Simulation summary

* surface reaction CH3C(CH2)CH2(ads) + O(ads) → CH3C(CH)CH2(ads) + OH(ads) on W(110): optB88-vdW//rev-vdW-DF2 (remark: not checked against measurements) reaction energy for separately adsorbed reactants and products 0.79 eV
* chlorine-passivated silicon (001) 2×1 surface with one buried C atom just under the reaction site, reaction SiH4(g) + Cl* → H* + SiH3Cl(g) (exchange with a surface group; the two bonds swap partners) at a surface Si atom, in-plane supercell area 2.36 nm²: r²SCAN+rVV10 (remark: not checked against measurements) activation energy with respect to the adsorbed reactant 1.48 eV, apparent barrier referenced to separated reactants 1.34 eV, reverse activation energy from the adsorbed products 1.62 eV, energetic span of the reaction path, desorption included (largest rise from any state to a later one) 1.48 eV
* wurtzite GaN with Li on 12.5% of the cation sites and Ti on 25% of the cation sites, stress-free, one quasi-random Ga30Ti12Li6N48 cell, single domain: HSE (remark: the same calculation in r2SCAN+rVV10 missed its lab check) d31 -2.4 pm/V, d15 -1.5 pm/V
* amorphous Si3N4 surface with 4.3 NH2 and 4.3 NH groups per nm², Sn atom (bonded to 4 N, and to N of the surface) of intact adsorbed Sn(NMe2)4, areal coverage of 0.86 per square nanometer: r²SCAN on r²SCAN+rVV10 geometries (remark: one small patch, and a learned potential made the glass; the surface is metastable, as it has a lower form; partly dissociated, with a bond stretched by over 18%; a bond of the surface opens; less sure, as electrons probably drifted into a level that the hole pulls down) Q_Bader of Sn (final state, incl. core-hole charge) 2.26 e, adsorbate's uptake of Bader electrons in response to core ionisation (overstates the charge transfer) 0.22
* the reaction Si(CH3)(N(C(CH3)(NCH3))(CH3))* → SiN(C(CH3)(NCH3))(CH3)* + CH3* on Cu(111): rev-vdW-DF2 (remark: this method missed its lab check) forward activation barrier from the adsorbed reactant 1.39 eV
* the aqueous cleavage of the Ge-Te bond of GeH2(OH)-TeGeH3 (a cluster model of GeTe) by HCl, 3 further explicit waters, etchant at 1 mol/L, its parts already together, direct path with no adduct: ωB97M-V/SMD//B3LYP-D4 (remark: this method missed its lab check) maximum Gibbs energy rise from the reactants or any minimum to a later transition state at 25 °C 56.4 kJ/mol, base-10 logarithm of the per-bond Eyring rate in s⁻¹ at 25 °C and a pre-associated etchant concentration of 1 mol L⁻¹ 2.9
* the gas-phase dissociative electron attachment e⁻ + MoCpCl(CO)2 → MoCp(CO)2 + Cl⁻: r²SCAN-D4//ωB97X-D3(BJ) (remark: not checked against measurements; a ground state's spin is unsure) minimum energy thermochemically required for the reaction at 0 K 0.42 eV
* adsorption system of Mo(CO)6 on hydroxylated ZrO2(-111) (monoclinic phase), 4.5 bridging OH nm^-2, intact molecule, surface coverage 0.75 nm^-2: HSE06-D3//r²SCAN+rVV10 (remark: not checked against measurements) binding energy to the surface (negative if bound) -0.83 eV